Simulation summary

Compound	Space group	System	Functional	Remark	Static εr	expt.
KBiSe2	R3m	at 3 GPa	r2SCAN	-	28.9	-
calcium scandium oxide (Ca3Sc2O6)	I4/mmm, no. 139	at the lattice parameters of Ca3Al2O6	r2SCAN+D3(BJ)	-	31.5	-
ordered RbLaS0.5Se1.5	P3m1, no. 156	at the lattice parameters of Cs2La2SSe3	r2SCAN	-	13.2	-
BrILi4O	I4mm, no. 107	-	PBEsol	-	11.6	-
BeSe3Te2Zn4	Imm2, no. 44	-1.5% axial strain in the [010] direction	PBEsol	doubtful	10.4	-
tetragonal silicon disulfide	I-42d, no. 122	-	r2SCAN	-	7.1	-
ordered Ba0.5Ca0.5MoO4	I-4, no. 82	-	PBEsol	-	12.4	-
BiTaO4 (bismuth tantalate)	Cm, no. 8	-	r2SCAN	-	19.3	BiTaO4 (phase not stated): static permittivity = 43.5 (ceramic, at microwave frequency)
sodium lutetium telluride (NaLuTe2)	R-3m, no. 166	-	r2SCAN	-	13.7	-
zirconium lead oxide (Zr3PbO8)	I-42m, no. 121	-	r2SCAN	-	74.7	-
cesium thallium yttrium selenide (CsTlY2Se4)	P-6m2, no. 187	-	PBEsol	-	15.6	-
lithium titanium rhodium germanide (LiTiRhGe)	F-43m, no. 216	-	PBEsol	-	31.2	-